Crystal & Case & Functional & Remark & Result \\
\hline
AlN & In$_{Al}$ defect & r2SCAN meta-GGA & - & net atomic charge of In from Bader analysis, defect charge state 0 1.57 e \\
Co segregated at the Σ3 (112)[1$\bar{1}$0] symmetric tilt grain boundary in fcc Cu & most stable site, solute coverage of 1 atom per 0.63 nm² & r2SCAN meta-GGA & - & shortest Co-Cu distance from the solute 2.47 Å; Q$_{Bader}$(Co solute) 0.22 e; Hirshfeld magnetic moment of the cobalt solute 1.86 Bohr magnetons; Voronoi cell volume of the Co solute 12.0 Å^3 \\
single-layer MoS$_{2}$ sheet with 2.9 sulfur atoms removed per square nanometer and 2 O put in place of each & simulation cell with a 1.40 nm² cross-section parallel to the surface & r2SCAN+rVV10 & a rebuilt layer, which a real surface needn't reach; this coverage is unstable against its neighbours, or a lower structure was missed & pre-modification mean Bader charge of surface Mo that becomes bonded to 1 added O 1.33 e; mean QTAIM (Bader) atomic charge of surface Mo in the modified surface, 1 added O attached 1.46 e; mean d(Mo–S) of intact back bonds, pre-modification, surface Mo receiving 1 added O 2.403 Å; post-modification average Mo–S back-bond distance (unbroken bonds) at surface Mo sites with 1 added O 2.405 Å \\
4H-SiC & Au$_{C}$ defect, 4H polytype, C(h) site, q = +1, no phonon-carrier scattering, defect concentration 1×10²⁰ cm⁻³, directionally averaged & HSE06 (partly with r2SCAN force constants) + T-matrix and Boltzmann transport & the same calculation in r2SCAN missed its lab check on dopants that give free carriers; the defect's scattering is probably a little low; from a small supercell, whose images affect the defect strongly & reduction in lattice thermal conductivity at 300 K 82 %; increase in inverse thermal conductivity at 300 K 9.7 m K/kW \\
amorphous oxide of In and Zn in the atomic ratio 1:1 & In atom (neighbours O at 2.12, 2.13, 2.20 and 2.21 Å; nearest metal Zn at 3.02 Å; 1.86 Å from the defect) with the most spin in its sphere at an O vacancy (charge +1; the missing O was bonded to 2 In and 1 Zn; nearest metals In at 1.9 Å, In at 2.0 Å, Zn at 2.1 Å, Zn at 3.4 Å and Zn at 3.4 Å) & LAK on r2SCAN geometries & not checked against measurements; a learned potential made the glass; it may ionize in a larger cell; the isotropic part lacks core polarization; this form is never the stable one in HSE06 & ¹¹⁵In Fermi contact hyperfine coupling 3026 MHz; ¹¹⁵In hyperfine coupling tensor principal component (smallest in magnitude) 2948 MHz; ¹¹⁵In hyperfine interaction along the principal axis of second-strongest coupling 2951 MHz; principal hyperfine parameter A$_{ii}$ of ¹¹⁵In (largest in magnitude) 3177 MHz \\
Ni(EtCp)2 adsorbed on Al/Ni-terminated NiAl(110) & - & detailed balance with unit sticking on r2SCAN+rVV10//rev-vdW-DF2 & the same calculation in rev-vdW-DF2 missed its lab check on binding energies & log10(k$_{des}$/s⁻¹) at 200 °C 8.7; log10(k$_{des}$/s⁻¹) at 300 °C 10.4; log10(k$_{des}$/s⁻¹) at 400 °C 11.6 \\
amorphous InGaZnO$_{4}$ quenched at 270 K/ps & O atom (neighbours Ga at 1.91 Å (which has 4 O), Ga at 1.94 Å (5 O), In at 2.17 Å (4 O); 3.69 Å from the defect) at interstitial H (charge -1; as H on metal; nearest metals In at 1.8 Å, Zn at 2.1 Å, In at 2.8 Å, Ga at 3.1 Å and Zn at 3.3 Å) & HSE06 on r2SCAN geometries & such values missed their lab check; a learned potential made the glass; usually not the lowest form at this charge; includes a lasting rearrangement of the glass & nuclear quadrupole coupling constant C_Q of ¹⁷O 5.71 MHz; asymmetry parameter of the nuclear quadrupole interaction 0.51 \\
OH-terminated amorphous HfO$_{2}$ (6.7 OH nm⁻²) & reaction Hf(NMe2)4 → HfC8H24N4(H)* (in which the surface's O-H bond parts, with what it took from the surface in brackets; Hf(NMe2)4 = tetrakis(dimethylamido)hafnium) at a full inhibitor layer of 3-hexyne (bound by hexyne + H* → C6H11*; 2.5 per nm²), less one molecule per cell,, cell footprint 1.19 nm² & optB88-vdW//r2SCAN+rVV10 & not checked against measurements; one patch of a glass that a learned potential made & reaction energy from the separated reactants to the adsorbed products -1.83 eV \\